r2SCAN+rVV10 run on α-cristobalite SiO2(101) slab bearing 4.9 single silanols (≡Si-OH) per square nanometer of surface, band of the Si-O stretch of O bonded to Hf and Si (mixed with the Hf-O stretch of O bonded to Hf and Si; one mode per cell) at the reacting site after the step O-H* + Hf(OiPr)4 → O-Hf(OiPr)3* + iPrOH, simulation cell of 1.6 nm² (remark: the product may have lower forms) finished: average length of the bonds undergoing the stretching vibration = 1.599 angstrom, interatomic force constant along the bond axis, from the Cartesian Hessian = 27.9 eV/Å², band composition (share of the assigned motion) = 48 %